Task: estimate the r²SCAN-D4//ωB97X-D3(BJ) result for gaseous MoH(CO)2⁺ (triplet, cation of: dicarbonylhydridomolybdenum) (remark: a ground state's spin is unsure).
Answer: quintet-state electronic energy with respect to the triplet state 0.30 eV

Task: estimate the r2SCAN meta-GGA result for an O atom (bonded to 1 In, 1 Ga and 2 Zn; 3.98 Å from the defect) at interstitial H (charge -1; as a hydroxyl; nearest metals Ga at 2.4 Å, Zn at 2.6 Å, In at 2.6 Å, Ga at 3.0 Å and Ga at 3.1 Å) in a-InGaZnO4 (low density, 4.75 g/cc) (remark: not checked against measurements; a learned potential made the glass; metals trap two of the electrons, and in HSE06 such forms are almost never as stable as charge +1; includes a lasting rearrangement of the glass; without the cell's charged background, about 0.2 eV higher per unit of positive charge; with the core hole its sign may differ).
Answer: O 1s BE shift (initial state only) vs. mean O BE of the defect-free film 0.36 eV and initial-state oxygen 1s core-electron binding energy minus that of the same atom without the defect -0.33 eV

Task: estimate the transition-state theory on optB88-vdW//r²SCAN+rVV10 result for bis(acetylacetonato)dioxomolybdenum adsorbed on a full inhibitor layer of aniline (bound by aniline → C6H6N* + ½ H2; 2.0 per nm²), less one molecule per cell, on bare W(110) (1.48 nm² cell, gas at 10 Pa) (remark: not checked against measurements; with estimated vibrations).
Answer: log10 of the equilibrium fractional coverage by the intact molecule at 250 °C, ignoring reactions 0.0

Task: estimate the r²SCAN+rVV10 result for Br2 on clean NiSi(010) (Pnma setting, b the shortest axis) (coverage 0.89 per nm², reacted: split into 2 × Br (on Si), 1 Br-Br bond opened) (remark: the thin slab distorts; the surface is metastable, as it has a lower form).
Answer: shortest Br_ads–Si_surf bond distance 2.26 Å

Q: What does ωB97X-D3(BJ) give for gaseous IrOCl⁻ (doublet, anion of: chlorooxoiridium) (remark: a ground state's spin is unsure)?
A: The ZPVE is 0.088 eV.

Task: estimate the r2SCAN meta-GGA result for slip by [100] on (011) in WSi2 (I4/mmm) (between atomic planes 0.97 Å apart, under 2% tensile biaxial strain in the plane) (remark: not checked against measurements).
Answer: unstable stacking fault energy γ_usf with relaxation only normal to the slip plane 1939 mJ/m², normalised shear displacement at the peak of the γ-line, out-of-plane relaxation only 0.5 and ideal shear strength (atoms relaxed only normal to the slip plane) 20.11 GPa

Task: estimate the harmonic transition-state theory on optB88-vdW//rev-vdW-DF2 result for the reaction HBr* → Br* + H* on Si-terminated C49-TiSi2(021) (axes a < c < b) (remark: the same calculation in rev-vdW-DF2 missed its lab check on barriers).
Answer: log10(kf/s⁻¹) at 200 °C 12.1, log10(kf/s⁻¹) at 300 °C 12.1, log10(kf/s⁻¹) at 400 °C 12.1, log₁₀(k_−1/s⁻¹), reverse step, per site with θ = 1 for each reacting adsorbate, T = 300 °C -1.7 and log10 of the reactive sticking coefficient at 300 °C -0.3

Task: estimate the r²SCAN-D4/SMD//B3LYP-D4 result for the aqueous cleavage of the Si-Br bond of Si(SiH3)3-Br (a cluster model of silicon after a halogen's etch) by water (helped by HF) (3 further explicit waters, etchant at 1 mol/L, associative path) (remark: this method missed its lab check; the change with temperature is unreliable; rough, as its top isn't a saddle).
Answer: log10 of the pseudo-first-order Eyring rate constant per bond in s⁻¹ at 80 °C and 1 mol/L etchant 5.1

Q: What does r2SCAN meta-GGA give for a stack of orthorhombic Hf0.5Zr0.5O2 between W(001) electrodes (interface 1) (remark: one small model of the interface; the same calculation in HSE06 failed its lab check on electron barriers)?
A: The hole barrier height from the Fermi level to the oxide VBM is 3.69 eV.

Q: What does HSE06 hybrid DFT give for a silicon vacancy next to an oxygen vacancy in alpha-quartz silica (P3221, no. 154) (+1 charge state, S = 1/2, symmetry close to C1) (remark: this charge is never the stable one)?
A: The total oxygen spin population is 1.00 electrons and the total silicon spin population is 0.00 electrons.

Task: estimate the ωB97M-V/C-PCM//B3LYP-D4 result for Si–Ge bond oxidation in Si(GeH3)(OH)2-GeH3 (SiGe model cluster) by aqueous ClO⁻ (3 additional explicit water molecules, 1 M etchant, stepwise oxidation) (remark: this method missed its lab check; ωB97M-V's barriers for Ge and SiGe are far above those from measured etch rates).
Answer: Gibbs free energy barrier at 25 °C (largest rise from the reactants or any preceding minimum) 38.5 kJ mol⁻¹ and log10 of the pseudo-first-order Eyring rate constant per bond in s⁻¹ at 25 °C and 1 mol/L etchant 6.1

Q: What does r²SCAN ΔSCF on r²SCAN+rVV10 geometries give for an N atom (bonded to 2 C and Al; one of 3 alike) of gaseous tris(diethylamido)aluminium (Al(NEt2)3) (single molecule in vacuum) (remark: its lab check passed, but lacked some of these elements)?
A: The N 1s binding energy (referenced to the vacuum level, calibrated to one measured line) is 403.00 eV, the N 1s chemical shift referenced to the nitrogen atom bonded to 3 H in the free NH3 molecule is -2.52 eV, the N 1s binding-energy shift excluding final-state relaxation, relative to N coordinated to 3 H in gaseous NH3 is -0.43 eV and the screening term in ΔEB(N 1s) relative to N bound to 3 H in NH3(g) is -2.09 eV.